Calculated properties

amorphous Ga-Zn-O with Ga:Zn = 1:2, Zn atom (bonded to 4 O at 1.93 to 2.09 Å) (the higher in coupling of 2 such), non-defective cell, melt-quench realization 7 by DFT (r2SCAN) (remark: such values missed their lab check; a learned potential made the glass) → quadrupole coupling C_Q of ⁶⁷Zn 16.2 MHz, field-gradient asymmetry η 0.85
short-circuited TiN(111)/Pca2_1-Hf$_{0.5}$Zr$_{0.5}$O$_2$(001)/TiN(111) heterostructure with each electrode terminated by its Ti plane, 8 cation planes thick, ordered alloy, rock-salt TiN strained to fit the film, abrupt single-domain model, polarization counted from cubic fluorite, with W in place of the metal of the electrode's first plane at its top interface by spin-polarized r²SCAN+rVV10 on geometries relaxed without spin (remark: not checked against measurements) → energy difference between the polarities (polarized up minus down) -1.30 J/m²
α-quartz SiO$_2$ (P3$_2$21, no. 154), substitutional Ga impurity at the Si site complexed with a substitutional Zr impurity at the Si site, total spin moment of 2 μB in the +1 charge state and 1 μB in the 0 charge state, with a metastable structure in the 0 charge state by hybrid DFT (HSE06) (remark: it has rearranged away from the named sites; the same atoms are lower as another defect) → transition level above valence band (+1/0) 0.46 eV, transition level below conduction band (+1/0) 7.36 eV
Cu at the coincidence interface of Ir(111) with Ti(0001), substituting on the most compressed Ir site, one solute atom per 1.02 nm², matched at 16:13 surface cells, rotated by 13.9°, Ti strained by 2.7% and 2.7% by DFT (r2SCAN) (remark: not checked against measurements; an idealized interface, with no sites tried inside the Ti; the interface's composition is only metastable; a lower structure may exist) → segregation energy from a substitutional site in bulk Ir (negative if bound) -0.34 eV